Simulation summary

r²SCAN gives Si₄GeC₃ (space group #215) a ΔE_mix vs. F-43m SiGe and F-43m SiC of 426.5 meV atom⁻¹.